bare a-InGaZnO₄, surface Zn atom (bonded to 3 O, and to C of the adsorbate; 1.6 Å below the adsorbate-free surface's top heavy atom) beside intact adsorbed InEt3, coverage 0.86 per nm² / r²SCAN ΔSCF on r²SCAN+rVV10 geometries (remark: its lab check passed, but had no case like this; one small patch, and a learned potential made the glass; at best metastable, as a reacted form is lower) / zinc 2p3/2 core-electron binding energy shift (ΔCEBE) from the same level in the substrate 0.14 eV / initial-state contribution to the substrate-referenced zinc 2p3/2 binding-energy shift 0.27 eV / final-state term of ΔE_B(Zn 2p3/2) relative to the substrate peak -0.13 eV
hydroxylated w-ZnO(0001) with a bridging OH coverage of 5.6 nm⁻², surface Zn atom (bonded to 4 O, and to O of the adsorbate; 1.1 Å below the adsorbate-free surface's top heavy atom) beside the adsorbed product of the step OH* + CF3COOH → O2CCF3* + H2O, coverage 0.92 per nm² / r²SCAN ΔSCF on r²SCAN+rVV10 geometries (remark: its lab check passed, but had no case like this; the slab has an unscreened polarization field; the slab's own field lowers the top's lines by roughly 0.2 eV against the substrate's; the product may have lower forms) / zinc 2p3/2 core-electron binding energy shift (ΔCEBE) from the same level in the substrate 0.48 eV / initial-state contribution to the substrate-referenced zinc 2p3/2 binding-energy shift 0.11 eV